Calculated properties

r²SCAN gives MgLu2Ag [Fm-3m] a volume of 23.7 Å³ per atom.